First-principles data

r²SCAN run on DyPdBi (F-43m) finished: mean on site force constant (Dy) = 114 N/m, mean on site force constant (Pd) = 91 N/m, mean on site force constant (Bi) = 122 N/m
r²SCAN run on AgGeS₇Y₃ (P6₃, no. 173), T = 300 K finished: median free path (heat carriers) = 16 nm, median speed (heat carriers) = 2.2 km/s, median lifetime (heat carriers) = 7.4 ps
r²SCAN run on Ga₃O₇P (R3m, no. 160) finished: largest Pockels coefficient = 1.04 pm/V, largest n3r = 5.97 pm/V, largest n3r over the permittivity along the field = 0.69 pm/V
r²SCAN run on Sr2CuZn2P3 (P63/mmc) finished: formation energy = -0.88 eV per atom
r2SCAN + spin-orbit coupling run on Ag₂BaF₂S₂Sr (P4mm, no. 99), hole transport finished: Seebeck coefficient at 300 K (doping 1e+18 per cm³) = 639 μV/K, Seebeck coefficient at 300 K (doping 1e+19 per cm³) = 441 μV/K, Seebeck coefficient at 300 K (doping 1e+20 per cm³) = 244 μV/K, Seebeck coefficient at 300 K (doping 1e+21 per cm³) = 66 μV/K
HSE06 + spin-orbit coupling run on barium hexafluoroarsenate (Ba(AsF₆)₂) (P1, no. 1), electrons in the conduction band finished: Seebeck coefficient at 900 K (doping 1e+18 per cm³) = -619 μV/K, Seebeck coefficient at 900 K (doping 1e+19 per cm³) = -421 μV/K, Seebeck coefficient at 900 K (doping 1e+20 per cm³) = -228 μV/K, Seebeck coefficient at 900 K (doping 1e+21 per cm³) = -69 μV/K
HSE06 run on sodium bromate (NaBrO₃) (P2₁3, no. 198) finished: electronic permittivity = 2.57, refractive index = 1.60, birefringence = 0.000, reflectance below the gap = 0.054, electronic polarisability = 6.10 Å³ per formula unit [experiment: refractive index 1.6168 (cubic, at 589 nm)]
r²SCAN run on CuKSe (P6₃/mmc, no. 194) finished: mean longitudinal polar phonon = 22 meV
r²SCAN run on B₂Ba₂CdO₆ (C2/m, no. 12), T = 300 K finished: lattice thermal conductivity (a) = 2.3 W/(m K), lattice thermal conductivity (b) = 2.6 W/(m K), lattice thermal conductivity (c) = 2.0 W/(m K)
HSE06 run on spinel Ho₂MgSe₄ finished: electronic permittivity = 5.52, refractive index = 2.35, birefringence = 0.000, reflectance below the gap = 0.162, electronic polarisability = 27.5 Å³ per formula unit
r²SCAN run on Pd₂Si₂Y (I4/mmm, no. 139) finished: phonon energy below which half of the resistivity at 77 K lies = 13 meV
r²SCAN run on MgNa₂Sn (P6₃/mmc, no. 194), T = 300 K finished: cubic forces at classical thermal displacements percent of harmonic = 23, four phonon percent of heat carrying phonons scattering = 10, tunnelling percent of conductivity = 7
r2SCAN+U run on MgScMoO4 (Imma) finished: mean phonon frequency (Mg) = 329 cm-1, mean phonon frequency (Sc) = 287 cm-1, mean phonon frequency (Mo) = 220 cm-1, mean phonon frequency (O) = 446 cm-1
r2SCAN + spin-orbit coupling run on AuInSe₂ (I-42m, no. 121), hole transport finished: Seebeck coefficient at 600 K (doping 1e+18 per cm³) = 684 μV/K, Seebeck coefficient at 600 K (doping 1e+19 per cm³) = 486 μV/K, Seebeck coefficient at 600 K (doping 1e+20 per cm³) = 290 μV/K, Seebeck coefficient at 600 K (doping 1e+21 per cm³) = 111 μV/K
HSE06 + spin-orbit coupling run on indium tantalate (InTaO₄) (Cmmm, no. 65), electrons in the conduction band finished: Seebeck coefficient at 300 K (doping 1e+18 per cm³) = -460 μV/K, Seebeck coefficient at 300 K (doping 1e+19 per cm³) = -266 μV/K, Seebeck coefficient at 300 K (doping 1e+20 per cm³) = -104 μV/K, Seebeck coefficient at 300 K (doping 1e+21 per cm³) = -39 μV/K
r2SCAN + spin-orbit coupling run on Bi₂S₆Sr₅Te₂ (P-3m1, no. 164), hole transport (remark: The undoped crystal's own electrons and holes change the coefficient by 10 μV/K or more up to 10¹⁸ per cm³ at 600 K and up to 10¹⁹ at 900 K, and the second set's often at heavier doping and lower temperature too. Those values, of which some even have their sign reversed, hang on the gap, and on giving electrons and holes the same relaxation time. r2SCAN usually makes a gap too narrow. HSE06 gives these bands a gap of 0.61 eV) finished: Seebeck coefficient at 600 K (doping 1e+18 per cm³) = 339 μV/K, Seebeck coefficient at 600 K (doping 1e+19 per cm³) = 266 μV/K, Seebeck coefficient at 600 K (doping 1e+20 per cm³) = 97 μV/K, Seebeck coefficient at 600 K (doping 1e+21 per cm³) = 43 μV/K